Q: What does PET-OMAD-S (machine-learned potential) give for B6As5N [P31m]?
A: The modulus of rigidity (Hill average) is 136.3 GPa, the polycrystalline Young's modulus (Hill) is 318.5 GPa, the Γ-point frequency of the computational cell's topmost phonon branch is 821.3 1/cm, the energy relative to the composition-weighted average of BN and BAs in their P63mc forms is 187.2 meV atom⁻¹, the isotropic Poisson ratio (VRH) is 0.168 and the polycrystalline longitudinal elastic wave velocity v_l is 8.105 km s⁻¹.

Task: estimate the MACE-MPA-0 (machine-learned potential) result for Cu6SeS3 [R3].
Answer: modulus of rigidity (Hill average) 20.68 GPa, polycrystalline Young's modulus (Hill) 55.53 GPa, Γ-point frequency of the computational cell's topmost phonon branch 272.9 1/cm, energy relative to the composition-weighted average of Cu3S2 and Cu3Se2 in their R32 forms 2.128 meV atom⁻¹, isotropic Poisson ratio (VRH) 0.343 and polycrystalline longitudinal elastic wave velocity v_l 3.881 km s⁻¹

Q: What does MACE-MPA-0 (machine-learned potential) give for BaAs2 [P21/m] (remark: doubtful: it relaxed to a cell whose proportions differ from the given one's by over 8%)?
A: The modulus of rigidity (Hill average) is 12.71 GPa, the polycrystalline Young's modulus (Hill) is 33.42 GPa, the isotropic Poisson ratio (VRH) is 0.315, the polycrystalline longitudinal elastic wave velocity v_l is 2.981 km s⁻¹, the S-wave velocity of the polycrystalline material is 1.550 km s⁻¹ and the Θ_D (elastic) is 166.1 K.

Q: What does PET-OMAD-S (machine-learned potential) give for ordered Cd0.5Zn0.5Rh [Fm-3m]?
A: The modulus of rigidity (Hill average) is 54.69 GPa, the polycrystalline Young's modulus (Hill) is 148.2 GPa, the c11 is 207.2 GPa, the c12 is 152.5 GPa, the c44 is 86.70 GPa and the isotropic Poisson ratio (VRH) is 0.355.

Task: estimate the PET-OMAD-S (machine-learned potential) result for CuAu-ordered Al0.5Ga0.5N.
Answer: modulus of rigidity (Hill average) 106.6 GPa, polycrystalline Young's modulus (Hill) 269.1 GPa, Γ-point frequency of the computational cell's topmost phonon branch 696.1 1/cm, isotropic Poisson ratio (VRH) 0.262, polycrystalline longitudinal elastic wave velocity v_l 8.349 km s⁻¹ and S-wave velocity of the polycrystalline material 4.745 km s⁻¹

Task: estimate the PET-OMat-S (machine-learned potential) result for PbSiC [Imm2].
Answer: modulus of rigidity (Hill average) 37.55 GPa, polycrystalline Young's modulus (Hill) 97.34 GPa, isotropic Poisson ratio (VRH) 0.296, polycrystalline longitudinal elastic wave velocity v_l 4.267 km s⁻¹, S-wave velocity of the polycrystalline material 2.297 km s⁻¹ and Θ_D (elastic) 285.0 K

Task: estimate the PET-MAD-S 1.6 (machine-learned potential) result for ZnBaSi3 [I-4m2].
Answer: modulus of rigidity (Hill average) 26.59 GPa, polycrystalline Young's modulus (Hill) 69.76 GPa, c11 96.31 GPa, c12 49.52 GPa, c13 48.30 GPa and c33 76.06 GPa

Q: What does SevenNet-l3i5+D3(BJ) (machine-learned potential) give for GaAlIn4P2As4 [Cm]?
A: The modulus of rigidity (Hill average) is 29.09 GPa, the polycrystalline Young's modulus (Hill) is 75.17 GPa, the Γ-point frequency of the computational cell's topmost phonon branch is 342.4 1/cm, the energy relative to the composition-weighted average of In2AlPAs2 and In2GaPAs2 in their P3m1 forms is -0.969 meV atom⁻¹, the isotropic Poisson ratio (VRH) is 0.292 and the estimated Vickers hardness (empirical correlation) is 4.393 GPa.